Computed values

Crystal & Space group & Theory & Computed minimum vertical gap between the valence and conduction bands [eV] \\
\hline
monoclinic CrO$_4$W & Pc & HSE06 hybrid DFT & 0.81 \\